Simulation summary

monoclinic SmCu2O4 (No. 15) by HSE06 (remark: 4f levels left out) -> calculated VBM–CBM gap 1.85 eV